We ran r2SCAN+rVV10 on a bilayer of WSSe (S-W-Se from the bottom) on WSSe (Se-W-S from the bottom) with its upper layer shifted 5/12 of the cell's long diagonal from AbA AbA stacking (under a vertical pressure of 2 GPa, sites lettered from the bottom, anions in capitals, AbA BcB is at 1/3) (remark: not checked against measurements) and found that its stacking energy (enthalpy) relative to AbA BcB is 14.94 meV per unit cell, its interlayer spacing d (between the facing atomic planes) is 2.946 Å and its out-of-plane potential difference (top minus bottom, in vacuum) is -62.2 mV.